First-principles data

Si dangling bond (backed by three O) near the interface of SiO2 on Si(001) under 1.5% biaxial compression, 3.6 Å into the amorphous SiO2 from interface 2, total charge 0, reaction: Si• + H2 → Si-H + H
functional: r²SCAN + harmonic transition-state theory
remark: one path at one site in one model; only H's modes are counted; no tunnelling; the same calculation in HSE06 missed its lab check
forward kinetic isotope effect, k_H/k_D, at 125 °C: 5.0
forward kinetic isotope effect, k_H/k_D, at 400 °C: 3.0
factor by which the reverse reaction is faster with hydrogen than with deuterium at 125 °C: 2.2
factor by which the reverse reaction is faster with hydrogen than with deuterium at 400 °C: 1.8

O vacancy near the SiO2/polar-GaN interfaces, 3.0 Å into the amorphous SiO2 from interface 1, the Ga face, (0001), of GaN against SiO2, total charge 0, reaction: Si-Si + H2O → Si-OH + H-Si
functional: r²SCAN + harmonic transition-state theory
remark: one path at one site in one model; may include a change elsewhere in the stack; only H's modes are counted; no tunnelling; not checked against measurements
forward kinetic isotope effect, k_H/k_D, at 125 °C: 4.1
forward kinetic isotope effect, k_H/k_D, at 400 °C: 2.4
factor by which the reverse reaction is faster with hydrogen than with deuterium at 125 °C: 2.4
factor by which the reverse reaction is faster with hydrogen than with deuterium at 400 °C: 1.8